{"formula": "W4MoS6Te4", "case": "sheet", "xc": "LDA", "remark": "doubtful", "valence band maximum below the vacuum level [eV]": 5.16}
{"formula": "Sr2MgS3", "sg": "#164", "case": "(10-10) surface plane, 14.0 Å film", "xc": "TASK", "valence band maximum below the vacuum level [eV]": 4.35}